Simulation summary

formula	space group	case	method	remark	result	experiment
monoclinic Y2ScNbO7	Cm, monoclinic	+1.2% biaxial strain in the (010) plane	r2SCAN meta-GGA	-	computed lowest direct bandgap 4.705 eV	-
rhombohedral Sn2Si5C2Ge5	R3m, rhombohedral	-	optB88-vdW	doubtful: it includes the strain energy of another functional's geometry	enthalpy of formation 0.38 eV/atom	-
rhombohedral Al4P2AsSb	R3m, rhombohedral	-	DFT (PBE)	doubtful	direction-averaged optical dielectric constant 9.516; directionally averaged long-wavelength refractive index 3.085	-
titanium dioxide(B)	-	+1.5% biaxial strain in the (001) plane	GFN1-xTB (tight binding)	-	E(ε) − E(0) 4.189 meV/atom; average in-plane stress (tensile positive) 4.087 GPa	-
orthorhombic Hf2Zr2NbC3N2	Imm2, orthorhombic	-1.5% biaxial strain in the (100) plane	r2SCAN meta-GGA	-	N(E) within ~0.2 eV of EF 0.246 states/eV per atom; E(ε) − E(0) 10.28 meV/atom; average in-plane stress (tensile positive) -9.223 GPa	-
trigonal ZnSiCl6	P3, trigonal	-	PBEsol+D3(BJ)	-	effective mass of electrons 1.18 m0	-
SnSi3Ge4	P-4m2	+1.6% uniaxial strain along [001]	r2SCAN meta-GGA	-	V/N 23.2 Å³/atom	-
NaCl-type cadmium telluride	-	-	DFT (PBEsol)	-	volumetric mass density 7.357 g/cc; mean NN distance 3.003 Å; unit-cell parameter a 6.006 Å; mean distance between the cadmium site and the 6 closest atoms 3.003 Å	CdTe (phase not stated): density 5.87 g/cm³ (4 K)
rhombohedral Al2PAs	R3m, rhombohedral	-	PBE+D3	-	effective mass of electrons 0.31 m0	-
tetragonal VSiO4	I4_1md, tetragonal	-	DFT (PBEsol)	-	bulk modulus B 274 GPa	-
orthorhombic ZnGeCSe	I2_12_12_1, orthorhombic	-	r2SCAN meta-GGA	doubtful: it includes the strain energy of another functional's geometry	enthalpy of formation 0.14 eV/atom	-
orthorhombic SrPtZn	Ima2, orthorhombic	-	RPBE	-	N(E) within ~0.2 eV of EF 0.428 states/eV per atom	-